| Formula | Space group | Case | Functional | Result |
|---|---|---|---|---|
| Ga<sub>2</sub>Ge<sub>2</sub>O<sub>7</sub> | P2<sub>1</sub>/c, #14 | - | the Bethe-Salpeter equation (on r²SCAN's bands) | lowest singlet exciton binding energy from the Bethe–Salpeter equation 0.382 eV; lowest bright exciton oscillator strength for optimally polarised light 1.1 per nm³; total oscillator strength per unit volume of the lowest-energy bright exciton 0.37 per nm³; energy spacing from the lowest singlet exciton (S<sub>1</sub>) to the first nondark one 0.000 meV; first bright exciton energy above S<sub>1</sub> 54 meV |
| Nd4B4O11F2 | C2/c | - | the Bethe-Salpeter equation (on r²SCAN's bands) | lowest singlet exciton binding energy from the Bethe–Salpeter equation 0.991 eV; energy of the lowest singlet exciton relative to the lowest triplet 122.5 meV; lowest bright exciton oscillator strength for optimally polarised light 1.01 per nm³; total oscillator strength per unit volume of the lowest-energy bright exciton 0.34 per nm³; energy spacing from the lowest singlet exciton (S<sub>1</sub>) to the first nondark one 0.000 meV; first bright exciton energy above S<sub>1</sub> 0.000 meV |
| In<sub>2</sub>Sb<sub>2</sub>C<sub>4</sub>N<sub>2</sub>H<sub>16</sub>S<sub>7</sub> | C2/c, #15 | - | the Bethe-Salpeter equation (on r²SCAN's bands) | lowest singlet exciton binding energy from the Bethe–Salpeter equation 0.717 eV; energy of the lowest singlet exciton relative to the lowest triplet 462.2 meV; lowest bright exciton oscillator strength for optimally polarised light 1.3 per nm³; total oscillator strength per unit volume of the lowest-energy bright exciton 0.43 per nm³; energy spacing from the lowest singlet exciton (S<sub>1</sub>) to the first nondark one 4 meV; first bright exciton energy above S<sub>1</sub> 4 meV |
| BrF5 | Cmc21 | - | the Bethe-Salpeter equation (on r²SCAN's bands) | lowest singlet exciton binding energy from the Bethe–Salpeter equation 3.628 eV; energy of the lowest singlet exciton relative to the lowest triplet 745.1 meV; lowest bright exciton oscillator strength for optimally polarised light 0.72 per nm³; total oscillator strength per unit volume of the lowest-energy bright exciton 0.24 per nm³; energy spacing from the lowest singlet exciton (S<sub>1</sub>) to the first nondark one 0.000 meV; first bright exciton energy above S<sub>1</sub> 0.000 meV |
| BaCa2Si3O9 | P-1 | - | the Bethe-Salpeter equation (on r²SCAN's bands) | lowest singlet exciton binding energy from the Bethe–Salpeter equation 0.693 eV; energy of the lowest singlet exciton relative to the lowest triplet 79.3 meV; energy spacing from the lowest singlet exciton (S<sub>1</sub>) to the first nondark one 0.000 meV; first bright exciton energy above S<sub>1</sub> 570 meV |
| α-magnesium pyrovanadate | - | - | the Bethe-Salpeter equation (on r²SCAN's bands) | lowest singlet exciton binding energy from the Bethe–Salpeter equation 2.174 eV; energy of the lowest singlet exciton relative to the lowest triplet 345.4 meV; lowest bright exciton oscillator strength for optimally polarised light 0.4 per nm³; total oscillator strength per unit volume of the lowest-energy bright exciton 0.12 per nm³; energy spacing from the lowest singlet exciton (S<sub>1</sub>) to the first nondark one 46 meV; first bright exciton energy above S<sub>1</sub> 398 meV |
| NaAlH<sub>4</sub> (sodium aluminum hydride) | I4<sub>1</sub>/a, #88 | - | the Bethe-Salpeter equation (on r²SCAN's bands) | lowest singlet exciton binding energy from the Bethe–Salpeter equation 0.865 eV; energy of the lowest singlet exciton relative to the lowest triplet 410.0 meV; lowest bright exciton oscillator strength for optimally polarised light 6.5 per nm³; total oscillator strength per unit volume of the lowest-energy bright exciton 2.15 per nm³; energy spacing from the lowest singlet exciton (S<sub>1</sub>) to the first nondark one 84 meV; first bright exciton energy above S<sub>1</sub> 84 meV |
| Nd<sub>2</sub>O<sub>2</sub>Se (neodymium oxyselenide) | P-3m1, #164 | - | the Bethe-Salpeter equation (on r²SCAN's bands) | lowest singlet exciton binding energy from the Bethe–Salpeter equation 0.248 eV; energy of the lowest singlet exciton relative to the lowest triplet 25.1 meV; energy spacing from the lowest singlet exciton (S<sub>1</sub>) to the first nondark one 0.000 meV |
| cubic double perovskite barium zinc tungstate | - | - | the Bethe-Salpeter equation (on r²SCAN's bands) | lowest singlet exciton binding energy from the Bethe–Salpeter equation 1.037 eV; first bright exciton energy above S<sub>1</sub> 406 meV; energy spacing from the lowest singlet exciton (S<sub>1</sub>) to the first nondark one 406 meV; total oscillator strength per unit volume of the lowest-energy bright exciton 2.13 per nm³; lowest bright exciton oscillator strength for optimally polarised light 2.1 per nm³; energy of the lowest singlet exciton relative to the lowest triplet 367.2 meV |
| pyrite-type MgSe<sub>2</sub> | - | - | the Bethe-Salpeter equation (on r²SCAN's bands) | lowest singlet exciton binding energy from the Bethe–Salpeter equation 0.289 eV; energy spacing from the lowest singlet exciton (S<sub>1</sub>) to the first nondark one 111 meV |
| RbOH·H<sub>2</sub>O | Cmc2<sub>1</sub>, #36 | - | the Bethe-Salpeter equation (on r²SCAN's bands) | lowest singlet exciton binding energy from the Bethe–Salpeter equation 1.270 eV; energy of the lowest singlet exciton relative to the lowest triplet 329.1 meV; lowest bright exciton oscillator strength for optimally polarised light 6.5 per nm³; total oscillator strength per unit volume of the lowest-energy bright exciton 2.18 per nm³; energy spacing from the lowest singlet exciton (S<sub>1</sub>) to the first nondark one 0.000 meV; first bright exciton energy above S<sub>1</sub> 225 meV |
| Tl<sub>4</sub>MgI<sub>6</sub> | Im-3m, #229 | - | the Bethe-Salpeter equation (on r²SCAN's bands) | lowest singlet exciton binding energy from the Bethe–Salpeter equation 0.284 eV; lowest bright exciton oscillator strength for optimally polarised light 0.5 per nm³; total oscillator strength per unit volume of the lowest-energy bright exciton 0.46 per nm³; energy spacing from the lowest singlet exciton (S<sub>1</sub>) to the first nondark one 33 meV; first bright exciton energy above S<sub>1</sub> 33 meV |
| KNOF2 | Pnma | - | the Bethe-Salpeter equation (on r²SCAN's bands) | lowest singlet exciton binding energy from the Bethe–Salpeter equation 3.520 eV; energy of the lowest singlet exciton relative to the lowest triplet 1431.7 meV; lowest bright exciton oscillator strength for optimally polarised light 0.5 per nm³; total oscillator strength per unit volume of the lowest-energy bright exciton 0.17 per nm³; energy spacing from the lowest singlet exciton (S<sub>1</sub>) to the first nondark one 17 meV; first bright exciton energy above S<sub>1</sub> 17 meV |
| Sr2TaN3 | C2/c | - | the Bethe-Salpeter equation (on r²SCAN's bands) | lowest singlet exciton binding energy from the Bethe–Salpeter equation 0.436 eV; energy of the lowest singlet exciton relative to the lowest triplet 53.0 meV; lowest bright exciton oscillator strength for optimally polarised light 3.8 per nm³; total oscillator strength per unit volume of the lowest-energy bright exciton 1.28 per nm³; energy spacing from the lowest singlet exciton (S<sub>1</sub>) to the first nondark one 62 meV; energy of the first bright exciton relative to the lowest singlet 62 meV |
| NaHgBr3 | Pnma | - | the Bethe-Salpeter equation (on r²SCAN's bands) | lowest singlet exciton binding energy from the Bethe–Salpeter equation 0.880 eV; energy of the lowest singlet exciton relative to the lowest triplet 301.5 meV; lowest bright exciton oscillator strength for optimally polarised light 0.7 per nm³; total oscillator strength per unit volume of the lowest-energy bright exciton 0.25 per nm³; energy spacing from the lowest singlet exciton (S<sub>1</sub>) to the first nondark one 10 meV; first bright exciton energy above S<sub>1</sub> 10 meV |
| Ga<sub>2</sub>Si<sub>2</sub>O<sub>7</sub> | P2<sub>1</sub>/c, #14 | - | the Bethe-Salpeter equation (on r²SCAN's bands) | lowest singlet exciton binding energy from the Bethe–Salpeter equation 0.585 eV; energy of the lowest singlet exciton relative to the lowest triplet 112.5 meV; lowest bright exciton oscillator strength for optimally polarised light 0.57 per nm³; total oscillator strength per unit volume of the lowest-energy bright exciton 0.19 per nm³; energy spacing from the lowest singlet exciton (S<sub>1</sub>) to the first nondark one 0.000 meV; first bright exciton energy above S<sub>1</sub> 0.000 meV |
| scheelite-type silver pertechnetate | I4<sub>1</sub>/a, #88 | - | the Bethe-Salpeter equation (on r²SCAN's bands) | lowest singlet exciton binding energy from the Bethe–Salpeter equation 0.470 eV; energy of the lowest singlet exciton relative to the lowest triplet 149.3 meV; energy spacing from the lowest singlet exciton (S<sub>1</sub>) to the first nondark one 34 meV; first bright exciton energy above S<sub>1</sub> 59 meV |
| BaZnCl<sub>4</sub> | Pbcn, #60 | - | the Bethe-Salpeter equation (on r²SCAN's bands) | lowest singlet exciton binding energy from the Bethe–Salpeter equation 1.031 eV; energy of the lowest singlet exciton relative to the lowest triplet 357.3 meV; energy spacing from the lowest singlet exciton (S<sub>1</sub>) to the first nondark one 0.000 meV; first bright exciton energy above S<sub>1</sub> 0.000 meV |
| ZnScGaO<sub>4</sub> | P4<sub>1</sub>22, #91 | gap: G0W0 | the Bethe-Salpeter equation (on r²SCAN's bands) | lowest singlet exciton binding energy from the Bethe–Salpeter equation 0.269 eV; first bright exciton energy above S<sub>1</sub> 0.000 meV; energy spacing from the lowest singlet exciton (S<sub>1</sub>) to the first nondark one 0.000 meV; total oscillator strength per unit volume of the lowest-energy bright exciton 1.31 per nm³; lowest bright exciton oscillator strength for optimally polarised light 2.0 per nm³ |
| dolomite-type barium titanium borate | R-3, #148 | - | the Bethe-Salpeter equation (on r²SCAN's bands) | lowest singlet exciton binding energy from the Bethe–Salpeter equation 1.202 eV; first bright exciton energy above S<sub>1</sub> 417 meV; energy spacing from the lowest singlet exciton (S<sub>1</sub>) to the first nondark one 417 meV; total oscillator strength per unit volume of the lowest-energy bright exciton 0.30 per nm³; lowest bright exciton oscillator strength for optimally polarised light 0.5 per nm³; energy of the lowest singlet exciton relative to the lowest triplet 62.4 meV |
| Sr4TiN4 | P-1 | - | the Bethe-Salpeter equation (on r²SCAN's bands) | lowest singlet exciton binding energy from the Bethe–Salpeter equation 0.228 eV; energy of the lowest singlet exciton relative to the lowest triplet 26.8 meV; lowest bright exciton oscillator strength for optimally polarised light 1.6 per nm³; total oscillator strength per unit volume of the lowest-energy bright exciton 0.54 per nm³; energy spacing from the lowest singlet exciton (S<sub>1</sub>) to the first nondark one 0.000 meV; first bright exciton energy above S<sub>1</sub> 78 meV |
| Ba<sub>3</sub>(AsO<sub>4</sub>)<sub>2</sub> (barium arsenate) | R-3m, #166 | - | the Bethe-Salpeter equation (on r²SCAN's bands) | lowest singlet exciton binding energy from the Bethe–Salpeter equation 1.150 eV; energy of the lowest singlet exciton relative to the lowest triplet 461.3 meV; lowest bright exciton oscillator strength for optimally polarised light 0.3 per nm³; total oscillator strength per unit volume of the lowest-energy bright exciton 0.18 per nm³; energy spacing from the lowest singlet exciton (S<sub>1</sub>) to the first nondark one 0.000 meV; first bright exciton energy above S<sub>1</sub> 0.000 meV |
| Ca<sub>4</sub>SiP<sub>4</sub> | P-43n, #218 | - | the Bethe-Salpeter equation (on r²SCAN's bands) | lowest singlet exciton binding energy from the Bethe–Salpeter equation 0.107 eV; energy spacing from the lowest singlet exciton (S<sub>1</sub>) to the first nondark one 0.000 meV |
| DyHCl2 | P63/mmc | - | the Bethe-Salpeter equation (on r²SCAN's bands) | lowest singlet exciton binding energy from the Bethe–Salpeter equation 0.699 eV; energy of the lowest singlet exciton relative to the lowest triplet 235.3 meV; lowest bright exciton oscillator strength for optimally polarised light 12.67 per nm³; total oscillator strength per unit volume of the lowest-energy bright exciton 8.45 per nm³; energy spacing from the lowest singlet exciton (S<sub>1</sub>) to the first nondark one 16 meV; first bright exciton energy above S<sub>1</sub> 16 meV |
| Ca<sub>6</sub>TiO<sub>8</sub> | Fm-3m, #225 | - | the Bethe-Salpeter equation (on r²SCAN's bands) | lowest singlet exciton binding energy from the Bethe–Salpeter equation 1.528 eV; energy of the lowest singlet exciton relative to the lowest triplet 117.8 meV; lowest bright exciton oscillator strength for optimally polarised light 1.1 per nm³; total oscillator strength per unit volume of the lowest-energy bright exciton 1.10 per nm³; energy spacing from the lowest singlet exciton (S<sub>1</sub>) to the first nondark one 123 meV; first bright exciton energy above S<sub>1</sub> 123 meV |
| Cs<sub>2</sub>MgH<sub>4</sub> | Pnma, #62 | - | the Bethe-Salpeter equation (on r²SCAN's bands) | lowest singlet exciton binding energy from the Bethe–Salpeter equation 1.087 eV; energy of the lowest singlet exciton relative to the lowest triplet 312.7 meV; lowest bright exciton oscillator strength for optimally polarised light 2.4 per nm³; total oscillator strength per unit volume of the lowest-energy bright exciton 0.80 per nm³; energy spacing from the lowest singlet exciton (S<sub>1</sub>) to the first nondark one 58 meV; first bright exciton energy above S<sub>1</sub> 58 meV |
| BaCe(PO<sub>4</sub>)<sub>2</sub> (barium cerium(IV) phosphate) | C2/m, #12 | - | the Bethe-Salpeter equation (on r²SCAN's bands) | lowest singlet exciton binding energy from the Bethe–Salpeter equation 1.402 eV; first bright exciton energy above S<sub>1</sub> 306 meV; energy spacing from the lowest singlet exciton (S<sub>1</sub>) to the first nondark one 289 meV; total oscillator strength per unit volume of the lowest-energy bright exciton 0.11 per nm³; lowest bright exciton oscillator strength for optimally polarised light 0.3 per nm³; energy of the lowest singlet exciton relative to the lowest triplet 48.9 meV |
| Dy<sub>2</sub>O<sub>3</sub> (dysprosia) | Ia-3, #206 | - | the Bethe-Salpeter equation (on r²SCAN's bands) | lowest singlet exciton binding energy from the Bethe–Salpeter equation 0.427 eV; energy of the lowest singlet exciton relative to the lowest triplet 43.8 meV; lowest bright exciton oscillator strength for optimally polarised light 1.0 per nm³; total oscillator strength per unit volume of the lowest-energy bright exciton 0.96 per nm³; energy spacing from the lowest singlet exciton (S<sub>1</sub>) to the first nondark one 0.000 meV; first bright exciton energy above S<sub>1</sub> 0.000 meV |
| orthorhombic perovskite calcium hafnate | - | - | the Bethe-Salpeter equation (on r²SCAN's bands) | lowest singlet exciton binding energy from the Bethe–Salpeter equation 0.582 eV; energy of the lowest singlet exciton relative to the lowest triplet 53.1 meV; lowest bright exciton oscillator strength for optimally polarised light 4.2 per nm³; total oscillator strength per unit volume of the lowest-energy bright exciton 1.39 per nm³; energy spacing from the lowest singlet exciton (S<sub>1</sub>) to the first nondark one 0.000 meV; first bright exciton energy above S<sub>1</sub> 0.000 meV |
| HgAsO<sub>3</sub> | P-31m, #162 | - | the Bethe-Salpeter equation (on r²SCAN's bands) | lowest singlet exciton binding energy from the Bethe–Salpeter equation 0.186 eV; lowest bright exciton oscillator strength for optimally polarised light 1.5 per nm³; total oscillator strength per unit volume of the lowest-energy bright exciton 0.49 per nm³; energy spacing from the lowest singlet exciton (S<sub>1</sub>) to the first nondark one 0.000 meV; first bright exciton energy above S<sub>1</sub> 0.000 meV |
| CaAl2O4 | P21 | - | the Bethe-Salpeter equation (on r²SCAN's bands) | lowest singlet exciton binding energy from the Bethe–Salpeter equation 0.788 eV; energy spacing from the lowest singlet exciton (S<sub>1</sub>) to the first nondark one 0.000 meV; energy of the lowest singlet exciton relative to the lowest triplet 120.9 meV |
| SrGa2Se2S2 | Cccm | - | the Bethe-Salpeter equation (on r²SCAN's bands) | lowest singlet exciton binding energy from the Bethe–Salpeter equation 0.228 eV; energy spacing from the lowest singlet exciton (S<sub>1</sub>) to the first nondark one 228 meV |